{"formula": "(2×2)-O_fcc/Ir(111) at θ_O = 0.25", "case": "O atom (in OH; bonded to H, and to Ir of the surface) of reacted acetic acid (split into C2H3O (on Ir and O) and OH (on Ir)), coverage = 0.98/nm2", "xc": "RPBE ΔSCF on r²SCAN+rVV10 geometries", "remark": "other products may be lower", "binding energy E_b of the oxygen 1s level with respect to the Fermi energy after calibration to one experimental line [eV]": 529.64}
{"formula": "gaseous CuCp(PH3)", "case": "name: (cyclopentadienyl)(phosphine)copper", "xc": "ωB97M-V//ωB97X-D3(BJ)", "ΔE_relax (cation, neutral geometry → cation geometry) [eV]": -0.15}